Calculated properties

clean (110) surface of tungsten, C atom (in CO; bonded to O, and to 3 W of the surface) of the adsorbed product of the step Mo(CO)6 → Mo(CO)5* + CO*, areal coverage of 0.88 per square nanometer | r2SCAN ΔSCF on r2SCAN+rVV10 geometries (remark: its lab check passed, but had no case like this; the product may have lower forms) | C 1s core-level binding energy relative to EF (calibrated against one experimental peak) 284.64 eV
densified form of amorphous SiO2, one Kr atom, most stable location in one simulation box, center-to-nearest-atom distance in undisturbed glass: 2.77 Å, shortest contact: Kr···O 2.93 Å | rev-vdW-DF2 on r2SCAN+rVV10 geometries (remark: not checked against measurements; the glass is a bond-switching model) | energy of solution from the gas phase (negative if energetically favourable) 0.35 eV
electron-impact ion-pair formation from gas-phase TeOBr giving TeBr⁺ and O⁻ | CCSD(T)//ωB97X-D3(BJ) (remark: not checked against measurements) | thermodynamic energy threshold E_thr at 0 K 10.83 eV
RuAl (Pm-3m), under a constant hydrostatic pressure of 8 GPa, in shear on (110) along [001], other stresses relaxed, stress and strain counted from the hydrostatic state | r²SCAN (remark: run without spin, though a magnetic state lies lower at the highest stress; past the first instability in r2SCAN) | lowest vibrational frequency of a small supercell strained 21% in shear (rigid translations removed, imaginary shown as negative) -2.23 THz